{"formula": "ZrMn3CoCu", "sg": "R3m", "xc": "AM05", "remark": "doubtful: it includes the strain energy of another functional's geometry", "ΔE_mix vs. F-43m ZrCo4Cu and F-43m ZrMn4Cu [meV per atom]": 3.448}
{"formula": "Co3CuMnZr", "sg": "R3m", "xc": "HSE", "remark": "doubtful", "ΔE_mix vs. F-43m ZrCo4Cu and F-43m ZrMn4Cu [meV per atom]": -377.6}